DFT results

| Formula | Case | Theory | Remark | V Bader charge (ground state) [e] |
|---|---|---|---|---|
| β-Si3N4(0001) with 6.0 NH2 and 6.0 NH per nm² | V atom (in Cl2OV; bonded to O and 2 Cl, and to N of the surface) of the adsorbed product of the step N-H* + VOCl3 → N-VOCl2* + HCl, coverage 0.67 per nm² | r²SCAN on r²SCAN+rVV10 geometries | the product may have lower forms | 1.99 |